| Formula | Space group | System | Functional | Computed Eg [eV] |
|---|---|---|---|---|
| SrRuFeO6 | P312 | (11-20) surface, 5.0 Å film | HSE06 | 2.1 |
| Hf2NiPtSi2 | R3m, #160 | - | HSE06 | 1.2 |